DFT results

Ge6O11(TeO3) in P21 by r²SCAN+rVV10 → volume 10.2 A^3/atom
triclinic ordered In1.25Al0.75Te3 in #1 by r²SCAN+rVV10 → volume 34.6 A^3/atom
cubic ZrCu4Zn in #216 by r²SCAN → incompressibility 148 GPa
SrRuSb2 in Cmcm by r²SCAN → ΔE_f -0.56 eV per atom
cubic Li2MgTi3O8 in #198 by HSE06 → theoretical E_g^dir 5.09 eV
Be3WN4 in I-42m by r²SCAN → density 6.18 g/cm3, energy relative to competing phases 16 meV/atom, cohesive energy 5.76 eV per atom
monoclinic LaBi6SbS12 in #11 by r²SCAN+rVV10 → magnetization M 0.00 μB/atom
(02-21) rhombohedral ordered W0.5Mo0.5O3 surface in #160 by r²SCAN → E_surf 0.74 J/m2
monoclinic W2Te2SeS in #14 by r²SCAN+rVV10 → incompressibility 46 GPa
PtGa in P63/mmc by r²SCAN → modulus of rigidity 45 GPa, Young's modulus 123 GPa
(010) monoclinic Ca2LuTaO6 surface in #7, against: GaAs by HSE06, as a correction to r²SCAN → E_vac − E_VBM (HSE06) 7.17 eV, EA (HSE06) 1.03 eV
triclinic copper(I) selenide in #2 by HSE06 → theoretical electronic band gap 0.42 eV; vs observed: Cu2Se (phase not stated): band gap = 1.2 eV (298 K, direct)
tetragonal LuScMg4Rh4 in #123 by r²SCAN → volume 17.1 A^3/atom
cubic Ba7Ta8O24 in #221 by r²SCAN → modulus of rigidity 106 GPa, Young's modulus 270 GPa
orthorhombic Y3Ni2RhSb3 in #44 by PBEsol → modulus of rigidity 52 GPa, Young's modulus 133 GPa
SiTeS in P21/c by DD-RSH-CAM with spin-orbit coupling → theoretical DD-RSH-CAM direct–fundamental gap difference E_g,dir − E_g 0.11 eV
monoclinic NaLi5Ni6Sn6 in #11 by r²SCAN → incompressibility 71 GPa
triclinic Zn20Ge2Si18AsN39 in #1 by r²SCAN → ΔE_f -0.85 eV per atom
(103) orthorhombic Ni4PtO6 surface in #70 by r²SCAN+U → ionization potential (IP) 5.37 eV
C15 HfCo2 in #227 by r²SCAN → largest atom-resolved magnetic moment 1.34 μB, μ_0M 0.58 T, magnitude of the spin polarization at the Fermi level 8 %, lowest energy among non-FM spin configurations, referenced to FM 70 meV per magnetic atom
MnTi3O8 in P2/m by r²SCAN+U → incompressibility 187 GPa
rhombohedral AlV2O4 by r²SCAN → density 4.57 g/cm3, energy relative to competing phases -45 meV/atom, cohesive energy 6.30 eV per atom, N(E_F) 0.09 per eV per atom
(100) cubic Ti8C7 surface in #212 by r²SCAN → E_surf 1.96 J/m2
orthorhombic CsPt4Ge3 in #63 by r²SCAN → density 9.43 g/cm3, energy relative to competing phases 175 meV/atom, cohesive energy 4.69 eV per atom, N(E_F) 0.44 per eV per atom
monoclinic YSnF7 in #4 by r²SCAN (remark: or more) → largest principal effective mass of holes 50 m0
orthorhombic zirconia in #29 by r²SCAN → hole polaron level above the VBM 1.51 eV, energy gain upon hole self-trapping 0.52 eV, O-site self-trapped hole (STH) level above the valence band edge 1.51 eV
orthorhombic cadmium zirconate in #62 by r²SCAN → density 6.61 g/cm3, energy relative to competing phases 39 meV/atom, cohesive energy 5.77 eV per atom
orthorhombic Lu2O2Te in #62 by r²SCAN → density 8.84 g/cm3, cohesive energy 6.51 eV per atom
triclinic CrTa16Mo7O48 in #2 by r²SCAN+U (remark: the magnetic order is undecided) → largest atom-resolved magnetic moment 3.08 μB, μ_0M 0.08 T, lowest energy among non-FM spin configurations, referenced to FM -4 meV per magnetic atom
rhombohedral Mg4As2Te in #166 by HSE06+D3 → theoretical electronic band gap 1.39 eV
orthorhombic BeAu2O3(OH)F in #63 by r²SCAN+rVV10 → density 7.35 g/cm3, energy relative to competing phases 43 meV/atom, cohesive energy 4.07 eV per atom
orthorhombic HfI2Cl2 in #65 by r²SCAN+rVV10 → magnetization M 0.00 μB/atom